DFT results

| crystal | symmetry | system | method | remark | vertical emission energy if radiative (hole capture at charge 0) [eV] |
|---|---|---|---|---|---|
| monoclinic HfO2 | P21/c | Ta_i defect, net spin 0 μB at charge +1 and 1 μB at charge 0 | HSE06 hybrid DFT | the host also self-traps holes; such energies were too low in their lab check | 3.81 |